First-principles data

compound  symmetry  case  method  remark  result
FeIr2Ni8(110) surface  C2/m, No. 12  t_film = 6.8 Å  vdW-DF  -  WF 4.59 eV
TiSi5C6  R3  neutral C vacancy (site 1 of 4), 48-atom cell, from the pure elements  HSE06  -  formation enthalpy 2.71 eV
Au4InPd(100) surface  C2/m, No. 12  t_film = 4.3 Å  PBEsol  doubtful  density of states within about 0.2 eV of the Fermi energy 0.343 states/eV per atom
Ca4Ir4SO13  P1  middle pair  MACE-MPA-0 (machine-learned potential)  doubtful: the cells may differ in a second way, such as a distortion that only some of them made, so their differences needn't come from the stated change  pair interaction energy (negative = attractive) 0.826 eV
LaScTa2O8  P2  -  PBEsol  -  ΔEf -3.26 eV per atom
InGa3Al4N8  P3m1  -  DD-r2SCANH  -  computed largest energy gap near the Fermi level 3.040 eV; computed HOMO-LUMO gap 3.040 eV
C5Nb2WZr2  Cm, No. 8  neutral Zr monovacancy (site 1 of 2), 30-atom supercell  r2SCAN  -  density of states within about 0.4 eV of the Fermi energy 0.260 states/eV per atom
FGaMoO4(100) surface  P4/nmm, No. 129  t_film = 13.6 Å  r2SCAN  -  computed band gap 3.49 eV